rock-salt NY; r2SCAN; modulus of rigidity (G): 128 GPa; Young's modulus: 308 GPa
spinel Co2MgO4; r2SCAN; modulus of rigidity (G): 84 GPa; Young's modulus: 222 GPa